First-principles data

[WO<sub>2</sub>(C<sub>9</sub>H<sub>6</sub>NO)(OH)<sub>2</sub>]- in aqueous media, octahedral, singlet, ligand bound by 1 phenolic O and 1 ring N; ligand, in any protonation state: 8-hydroxyquinolinate; B3LYP-D4/C-PCM with 12 explicit outer waters; mean W–OAr bond length: 2.120 angstrom; mean W–N_ring bond distance: 2.352 angstrom; average W–O(oxo) bond length: 1.765 angstrom; mean tungsten–oxygen distance for coordinated OH⁻: 1.954 angstrom; number of hydrogen bonds donated to outer-sphere water molecules: 2; number of hydrogen bonds accepted from outer-sphere water molecules: 7